{"compound": "regular Si-Si bond with added OH near the interface of SiO2 on Si0.75Ge0.25(001) strained to Si", "system": "d_int = 1.6 Å (in Si0.75Ge0.25, from interface #1)", "method": "TASK", "remark": "one site in one model; a lower structure may be missing; its depth differs with its charge; the same calculation in HSE06 missed its lab check", "thermodynamic charge transition level ε(+1/-1) referenced to the Si0.75Ge0.25 valence band maximum [eV]": 0.69}